First-principles data

crystal & symmetry & system & lab value & functional & remark & result \\
\hline
NaTl-type LiCd & Fd-3m & - & a = 6.7 Å (γ cF16) & PBEsol & - & ρ$_{calc}$ 5.562 g cm⁻³; mean NN distance 2.850 Å; unit-cell edge length a 6.582 Å; avg. NN distance at the Cd site (8 neighbors) 2.850 Å \\
Al1 Co1 Cu2 & #166 & - & - & PET-OMat-S (machine-learned potential) & - & ΔH$_{f}$ 0.06 eV atom⁻¹ \\
ordered In$_{0.5}$Al$_{0.5}$P & #31 & - & - & PBEsol & - & ρ$_{calc}$ 3.718 g cm⁻³; mean NN distance 2.405 Å; unit-cell edge length a 4.004 Å; length of lattice vector b 6.932 Å; lattice parameter c 6.557 Å; average first-shell bond length around the P site 2.421 Å \\
Cd1 Mg1 S1 Se1 & #156 & uniaxial [1$\bar{1}$00] strain of +0.5% & - & LDA & - & CBM effective mass 0.15 m₀ \\
rutile SnO2 & P42/mnm & -3% biaxial strain in the (001) plane & unstrained SnO2 (P42/mnm): band gap 3.5 eV (approximate) & PW91 & - & theoretical smallest valence-to-conduction band gap at the same k-point 0.314 eV \\
Al2 Ga1 In1 N12 Sc8 & #2 & biaxial ε$_{∥}$ = -1.5%, (001) plane & - & r2SCAN & doubtful & average electronic part of the relative permittivity 8.217; n$_{∞}$ (orientational average) 2.867 \\
I1 S1 & #41 & - & - & rev-vdW-DF2 & - & cell volume per atom 31.6 Å3/atom \\
Al1 Bi1 La1 O6 Sc1 & #146 & uniaxial [1$\bar{1}$00] strain of -3.6% & - & GW (G0W0@PBE) & - & theoretical smallest valence-to-conduction band gap at the same k-point 3.869 eV \\
Cd2 S3 Se1 Zn2 & #156 & - & - & PBE & - & CBM effective mass 0.12 m₀ \\
ordered Al$_{1.5}$Ga$_{0.5}$O$_{3}$ & #8 & biaxial ε$_{∥}$ = -3%, (010) plane & - & PET-MAD-S 1.6 (machine-learned potential) & without LO-TO splitting & maximum zone-center phonon frequency (no LO-TO splitting) 873 1/cm \\
Bi1 Cl2 Cu1 S1 & #63 & uniaxial [010] strain of -1% & - & MACE-MPA-0 (machine-learned potential) & - & lowest zone-center optical phonon frequency (negative if imaginary) -45.84 1/cm \\
ordered Sn$_{0.625}$Ge$_{0.375}$O & #99 & P4mm configuration, 50% heteroatomic pairs & - & mBJ & - & CBM effective mass 0.33 m₀ \\